Compound, Symmetry, System, Theory, Result
Y4TeSe3, Pm-3m, -, r2SCAN+rVV10, plasma energy ħω_p 5.97 eV; r.m.s. Fermi speed 8.16 ×10⁵ m/s; ρ_0 × λ 11.7 ×10⁻¹⁶ Ω m²
monoclinic NiRu3P4, Pm, 99Ru Mössbauer spectrum, DFT-r2SCAN, ⟨δ⟩ relative to Ru metal -0.42 mm/s
orthorhombic strontium zirconium selenide (SrZrSe3), Pnma, -, r2SCAN+rVV10, ratio of bulk modulus to shear modulus 1.78; v_l 4.14 km s⁻¹; sound velocity v_T (shear mode) 2.35 km s⁻¹; mean sound velocity v_m 2.61 km s⁻¹; Debye temperature θ_D 263 K; minimal lattice thermal conductivity (k_min) 0.56 W m⁻¹ K⁻¹
cubic CaPt4Ge12, Im-3, -, DFT-r2SCAN, average Bader charge of Ca 1.46 e; average Bader charge of Pt -1.00 e; average Bader charge of Ge 0.21 e